DFT results

Task: estimate the DFT (r2SCAN) result for a neutral Pt antisite on the P site (Pt_P) in potassium platinum phosphide (K₄PtP₂) (space group R3̄m) (28-site supercell).
Answer: density of states within about 0.4 eV of the Fermi level 0.712 states/eV per atom

Q: What does hybrid DFT (HSE06) give for rock salt thorium monocarbide(001) (7.9 Å thick film)?
A: The density of states within about 0.2 eV of the Fermi level is 0.166 states/eV per atom.